DFT results

## Pt4HfSc3 (Pmmm)
r2SCAN results
unscreened free-carrier plasma energy ħω_p: 5.81 eV
minimum Drude plasma frequency over polarization directions: 5.01 eV
lowest plasmon excitation energy: 2.60 eV
width of the transparency window above the plasmon: 0.00 eV
plasmonic quality factor −ε_1/ε_2 at 633 nm: 0.89
absorptance averaged over the solar spectrum in the opaque limit: 35 %

## Ag2TeSeS2 (Cc)
r2SCAN results
elastic constant C46: -4.5 GPa

## ZnGeTeO6 (P-31c)
r²SCAN + spin-orbit coupling results
electronic band gap at the r2SCAN+SOC level: 2.72 eV

## Rh3LaGe2 (Imma)
r2SCAN results
density of electronic states at ε_F: 0.16 per eV per atom